Simulation summary

## reaction Co(CH3C(O)CHC(CH2)O)(acac)* → Co(acac)* + CH3C(O)CHC(CH2)O* on Si-terminated CoSi2(111), acac: acetylacetonate
harmonic transition-state theory on optB88-vdW//rev-vdW-DF2 results
remark: the same calculation in rev-vdW-DF2 missed its lab check on barriers; the saddle has no imaginary mode on a rigid slab; the barrier may be too low, as DFT didn't follow the whole path
log10 k_f(200 °C) in s⁻¹: 12.2
log10 k_f(300 °C) in s⁻¹: 12.2
log10 k_f(400 °C) in s⁻¹: 12.2
log10 of the reverse reaction rate per site in s⁻¹ at unit coverages and 300 °C: 7.0

## Al- and Ta-codoped o-Hf0.5Zr0.5O2 (Pca2₁), Al at 6.25% and Ta at 6.25% of the cation sublattice, in-plane lattice fixed to the polar phase's (001) plane at +2% biaxial strain, most stable orientation of this phase, one Hf14Zr14Al2Ta2O64 special quasirandom structure
DFT-LDA results
remark: not checked against measurements
total energy minus that of the monoclinic film: 61.3 meV per formula unit

## initially unpassivated rhodium (111) surface with fluorine adsorbed to an areal density of 5.4 atoms/nm², reaction F(g) → F(surface), 0.75 nm² supercell
r2SCAN+rVV10 results
remark: this method missed its lab check; r2SCAN+rVV10's magnetism here may be an artefact
integral reaction energy at this coverage, averaged from zero coverage: -3.67 eV

## α-quartz SiO2 [P3221], C on O's site next to F on O's site, net spin 0 μB at charge +3 and 1 μB at charge +2
DD-r2SCAN results
remark: one charge is never the lowest (negative U); the pair isn't bound at some charges; an unsure charge correction; such values missed their lab check
Franck–Condon relaxation energy in charge state +3 after a vertical transition from charge state +2: 1.72 eV
Huang–Rhys factor in charge state +3, starting from the geometry of charge state +2: 28
effective phonon energy at charge +3, +3/+2 configuration coordinate: 55 meV
Franck–Condon relaxation energy in charge state +2 after a vertical transition from charge state +3: 1.71 eV
Huang–Rhys factor in charge state +2, starting from the geometry of charge state +3: 28
effective phonon energy at charge +2, +3/+2 configuration coordinate: 55 meV

## Ga-doped rock-salt MgO (2 Ga replacing Mg, 1 Mg vacancy, 16 formula units), stress-free I4/mmm structure, most stable ordering found, pseudocubic frame with a ≤ b ≤ c
DFT-LDA results
remark: not checked against measurements
length of lattice vector a: 4.155 Å
b-axis length: 4.155 Å
lattice parameter c: 4.168 Å
V/f.u.: 17.99 Å^3

## the product complex of the gas-phase silylation V(N(CH3)2)4 + SiH4 → V(N(CH3)2)3(SiH3) + HN(CH3)2, doublet
PBE0-D3(BJ)//ωB97X-D3(BJ) results
remark: not checked against measurements
enthalpy relative to the separated reactants at 298 K: 48.9 kJ mol⁻¹

## near-interfacial oxygen vacancy in the SiO2/Si(001) system, 3.1 Å from interface 2 in a-SiO2, coordinated by 2 Si
TASK results
remark: one site in one model; the carrier is trapped on other atoms nearby; its rebonding leaves an atom further out short of a bond; the defect moves or rebonds away from this site; not converged with the cell's size; the same calculation in HSE06 missed its lab check
effective correlation energy U for defect charge q = +1: -0.80 eV

## Mn substituting for Si at the coincidence interface of Si-terminated CoSi2(111) with Si-terminated 3C-SiC(111), one solute atom per 1.10 nm², matched at 9:13 surface cells, rotated by 13.9°, SiC strained by 1.5% and 1.5%
DFT (PBEsol) results
remark: the same calculation in r2SCAN missed its lab check; an idealized interface, with no sites tried inside the SiC
change in Griffith work of interfacial separation per solute atom (Rice-Wang, negative if embrittling), solute on the CoSi2 fracture surface: -0.51 eV